Simulation summary

We ran PBEsol on Si5C4Ge (Cm, monoclinic) (+1% [100] uniaxial strain, lateral dimensions fixed) and found that its nearest-neighbor distance averaged over all atoms is 1.948 angstrom, its shortest Si nearest-neighbour distance is 1.893 angstrom and its maximum first-shell bond length around silicon is 1.980 angstrom.

When Sb2AlP2As (Cm, monoclinic) (using the Sb2GaP2As cell parameters) is calculated with PBE+D3(BJ), the nearest-neighbor distance averaged over all atoms is 2.475 angstrom and the ⟨d⟩ from the Al site to its 4 NNs is 2.381 angstrom.